[HSE] monoclinic BeCd2SSe2 [#8]: effective mass of electrons = 0.17 m_0
[DFT-LDA] triclinic C5H6N2O5 [#2], at 1 GPa: effective mass of electrons = 4.10 m_0
[AK13] hexagonal MoS2 [#187], at 2 GPa: effective mass of electrons = 0.74 m_0 [experimental value: MoS2 (P63/mmc): electron mass 0.85 m_e (approximate, electron-doped surface layer, density of order 1e13 cm-2, ARPES)]
[GGA-PBEsol] monoclinic BeMgMn2Te4 [#8], +1.5% strain applied along the [010] axis: effective mass of electrons = 3.09 m_0
[rVV10] orthorhombic C2H10N2O5 [#18]: effective mass of electrons = 1.77 m_0
[GGA-PBEsol] tetragonal ordered Mg0.4Cd0.2Zn0.4S [#119]: effective mass of electrons = 0.20 m_0
[r²SCAN] Y4Ag4Se3STe4 [Pm]: effective mass of electrons = 0.60 m_0
[DFT-LDA] cubic CaH3Rb [#221], under biaxial strain of +2.4% in the (001) plane, other dimensions fixed (remark: doubtful): effective mass of electrons = 0.49 m_0
[r²SCAN+D4] trigonal Be5Cd3S4Se4 [#156], at 12 GPa: effective mass of electrons = 0.33 m_0
[TASK] monoclinic I2NbS [#5] (remark: doubtful): effective mass of electrons = 0.62 m_0
[TASK] LaNbS4 [I41/a] (remark: doubtful): effective mass of electrons = 1.46 m_0
[GGA-PBEsol] monoclinic Al3In2N7Sc2 [#8], -2.4% strain applied along the [010] axis: effective mass of electrons = 0.86 m_0